First-principles data

GAM predicts that MnFe₄Co₄Ni (P4mm) (ε_[110] = -3%, uniaxial) has a magnetic moment of 2.12 μ_B/atom.

PBEsol gives FePt₄Zn (P4/mmm) ((001) biaxial strain, ε = -3%) a magnetic moment of 0.57 μ_B/atom.